DFT results

| crystal | symmetry | system | functional | remark | result |
|---|---|---|---|---|---|
| GeSb2Se4 | R3m | neutral Sb vacancy (site 2 of 2), 28-atom cell, from the pure elements | r²SCAN+rVV10 | doubtful: it includes the strain energy of another functional's geometry | formation enthalpy 0.87 eV |
| Ti4Pt4GeSi3 | R3m | neutral Pt-on-Ti antisite (site 1 of 4), 36-atom cell, from the pure elements | optB88-vdW | doubtful: it includes the strain energy of another functional's geometry | formation enthalpy 4.03 eV |
| Fe$_2$RhAu(100) | I4/mmm | 7.6 Å slab | MS-B86bl | doubtful: it includes the strain energy of another functional's geometry | surface energy 2.05 J/m^2 |
| RbMnVBr$_6$ | P312 | neutral interstitial H, 27-atom supercell | r2SCAN meta-GGA | - | largest displacement of a host atom 0.891 Å |
| CaP$_4$ | P2$_1$/c | - | r2SCAN meta-GGA | - | reciprocal of the direction-averaged inverse hole effective mass 0.576 mₑ |
| SnSi$_7$GeC | Cm | - | r2SCAN meta-GGA | - | polycrystalline longitudinal sound velocity 7.237 km/s; aggregate shear-wave velocity V$_S$ 4.305 km/s; Θ$_D$ (elastic) 529.4 K |
| Pt$_3$SSe$_3$Te$_2$(010) | Cm | 7.8 Å slab | r2SCAN meta-GGA | - | theoretical electronic band gap 0.00 eV |
| SrH$_{12}$O$_6$Cl$_2$ | P321 | - | TASK | - | theoretical largest energy gap near the Fermi level 7.930 eV; theoretical highest occupied to lowest unoccupied eigenvalue gap 7.930 eV |
| Cd$_3$STe$_2$(11$\bar{2}$0) | P3m1 | 11.1 Å slab | WC | - | electron affinity 3.99 eV |
| CaCu$_{11}$Si | P$\bar{1}$ | - | HISS | - | density of electronic states g(E) within roughly 0.4 eV on either side of the Fermi level 0.219 states/eV per atom |
| Y$_3$Sc$_2$GaSe$_6$ | Cm | - | DFT (PBEsol) | - | bulk modulus B 71 GPa |
| HfGaAl(001) | P4/nmm | 20.9 Å slab | r2SCAN meta-GGA | - | mean nearest-neighbor separation 2.716 Å; slab thickness d between the centres of the outermost atoms 18.91 Å; shortest interatomic distance 2.692 Å |
| sulphotsumoite (Bi$_3$Te$_2$S) | - | Se at the Te position (6-fold site), 6.25% Se doping | BEEF-vdW | - | theoretical highest occupied to lowest unoccupied eigenvalue gap 0.000 eV |
| TaPtCu$_4$ | F$\bar{4}$3m | Zn at the Cu position, 1 out of 16 | AM05 | - | density of electronic states g(E) within roughly 0.4 eV on either side of the Fermi level 0.412 states/eV per atom |
| YAlCO | P63mc | (11-20) surface, 5.1 Å film | r2SCAN meta-GGA | - | electron affinity 2.60 eV |
| YbOBr | P4/nmm | I at the Br position, 1 out of 8 | optB86b-vdW | doubtful: it includes the strain energy of another functional's geometry | substitution energy 0.52 eV |
| SrSiO3 | Pna21 | (010) surface, 11.3 Å film | HSE06 hybrid DFT | - | theoretical E$_g$ (direct) 5.311 eV |
| InGaTe$_3$(010) | Cc | 6.4 Å slab | SCAN+rVV10 | - | electron affinity 4.55 eV |
| Nb3As2P | Imm2 | - | HSE06 hybrid DFT | - | density of electronic states g(E) within roughly 0.4 eV on either side of the Fermi level 0.174 states/eV per atom |
| InGaNAs(11$\bar{2}$0) | R3m | 7.4 Å slab | DFT (PBEsol) | - | electron affinity 4.50 eV |
| Hf4Ru | P-1 | - | DFT (PBEsol) | - | volume per atom 19.4 Å^3/atom |
| Ba$_2$GaSnAs(010) | P2$_1$/m | 6.9 Å slab | HSE12 | - | theoretical E$_g$ (direct) 0.296 eV |
| MoIr$_3$ | P6$_3$/mmc | Cu at the Ir position, 1 out of 18 | r²SCAN+rVV10 | doubtful: it includes the strain energy of another functional's geometry | substitution energy 1.08 eV |
| PtAg$_3$Zn$_4$ | P4/mmm | - | PET-OMat-S (machine-learned potential) | doubtful: it relaxed to a cell whose proportions differ from the given one's by over 8% | lowest Γ-point phonon frequency excluding acoustic modes (imaginary reported as negative) 37.68 cm⁻¹ |
| Ni$_8$Zn$_3$Hg$_3$Ge$_2$ | Amm2 | - | LAK | - | formation energy 0.21 eV per atom |
| Li$_5$CuO$_4$ | C2/m | - | G0W0+BSE | - | binding energy of the first direct exciton 2.172 eV; first bright exciton energy E$_X$ 2.889 eV |
| In$_2$Ga$_2$P$_3$As | - | thin (11$\bar{2}$0)-oriented layer, ~10 Å thick, indexed on the ordered crystal's axes | HISS | - | theoretical electronic band gap 2.22 eV |
| Zr$_2$CoSi(010) | Pmc2$_1$ | 15.9 Å slab | r2SCAN meta-GGA | - | theoretical electronic band gap 0.00 eV |
| LiSrBi | P4/nmm | - | MS0 | - | theoretical electronic band gap 0.77 eV |
| Y$_3$Cu$_4$Si$_2$(001) | C2/m | 7.7 Å slab | HSE06 hybrid DFT | - | work function φ 3.47 eV |
| Ti4TaAl5 | P4/mmm | (110) surface, 7.9 Å film | DFT (PBEsol) | - | work function φ 4.14 eV |
| Hf$_2$Zr$_2$PtAu$_3$ | I4mm | - | DFT (PBEsol) | - | formation energy -0.65 eV per atom |